DFT results

orthorhombic Ni3Pd2Co2(110) surface (space group Imm2), 10.4 Å thick film
functional: PET-OMat-S (machine-learned potential)
surface energy σ: 1.67 J/m^2

monoclinic Pd5Pt2(001) surface (space group C2/m), 6.1 Å thick film
functional: HSE12s
remark: doubtful: it includes the strain energy of another functional's geometry
surface energy σ: 1.51 J/m^2

InSn (space group I41/amd), (110) surface, 6.9 Å film
functional: LDA
remark: doubtful: it includes the strain energy of another functional's geometry
surface energy σ: 0.49 J/m^2

cubic AlNi2Mg(110) surface (space group Fm-3m), 4.1 Å thick film
functional: PET-OMat-S (machine-learned potential)
surface energy σ: 1.20 J/m^2

monoclinic RhZnLa2O6(010) surface (space group P21/c), 5.7 Å thick film
functional: r2SCAN
surface energy σ: 1.29 J/m^2

SrCuMnGe2 (space group I-4m2), (100) surface, 6.3 Å film
functional: r2SCAN
remark: doubtful: it includes the strain energy of another functional's geometry
surface energy σ: 1.24 J/m^2

NbRuP (space group Pnma), (001) surface, 7.1 Å film
functional: LDA
remark: doubtful: it includes the strain energy of another functional's geometry
surface energy σ: 3.13 J/m^2

tetragonal NbAsO5(100) surface (space group P4/n), 13.2 Å thick film
functional: MS0
remark: doubtful: it includes the strain energy of another functional's geometry
surface energy σ: 1.01 J/m^2

monoclinic CuP4(010) surface (space group P21/c), 7.3 Å thick film
functional: HSE06
remark: doubtful: it includes the strain energy of another functional's geometry
surface energy σ: 0.61 J/m^2

orthorhombic TaLaN2O(110) surface (space group Pmc21), 9.9 Å thick film
functional: HISS
remark: doubtful: it includes the strain energy of another functional's geometry
surface energy σ: 1.90 J/m^2

trigonal Ga2Pt2ScCa(11-20) surface (space group P-3m1), 8.7 Å thick film
functional: optB88-vdW
remark: doubtful: it includes the strain energy of another functional's geometry
surface energy σ: 1.44 J/m^2

HfPdSi (space group P-62m), (10-10) surface, 7.6 Å film
functional: PET-OMat-S (machine-learned potential)
surface energy σ: 1.78 J/m^2

RbTlI2 (space group R-3m), (10-10) surface, 5.8 Å film
functional: PBEsol
remark: doubtful: a label or description may not fit the structure that was computed
surface energy σ: 0.16 J/m^2

trigonal AuPdSb2(10-10) surface (space group P-3m1), 11.1 Å thick film
functional: PBEsol
surface energy σ: 0.69 J/m^2

hexagonal Cr2Mo(10-10) surface (space group P63/mmc), 4.1 Å thick film
functional: TM
remark: doubtful: it includes the strain energy of another functional's geometry
surface energy σ: 3.60 J/m^2

tetragonal Zn2AuNi3(110) surface (space group P4/mmm), 4.0 Å thick film
functional: PBEsol
surface energy σ: 1.63 J/m^2

tetragonal GaInIr2(110) surface (space group P4/mmm), 12.6 Å thick film
functional: MACE-MPA-0 (machine-learned potential)
surface energy σ: 1.35 J/m^2

Cs2UO4 (space group I4/mmm), (100) surface, 6.6 Å film
functional: HSE06
surface energy σ: 0.44 J/m^2

monoclinic PdTe5(100) surface (space group P2/m), 20.3 Å thick film
functional: r2SCAN
surface energy σ: 0.28 J/m^2

TaMo (space group I4/mmm), (110) surface, 14.4 Å film
functional: WC
remark: doubtful: it includes the strain energy of another functional's geometry
surface energy σ: 3.71 J/m^2

η-AuSn4 (space group Ccce), (010) surface, 11.8 Å film
functional: HSE06
remark: doubtful: it includes the strain energy of another functional's geometry
surface energy σ: 0.40 J/m^2

BaMg2Ge2 (space group I4/mmm), (100) surface, 4.6 Å film
functional: PBEsol
surface energy σ: 0.82 J/m^2

hexagonal RhHfGe(10-10) surface (space group P-62m), 5.7 Å thick film
functional: PET-OMat-S (machine-learned potential)
surface energy σ: 2.07 J/m^2

rhombohedral GaZr2C(11-20) surface (space group R3m), 4.9 Å thick film
functional: r2SCAN+SOC
remark: doubtful: it includes the strain energy of another functional's geometry
surface energy σ: 2.02 J/m^2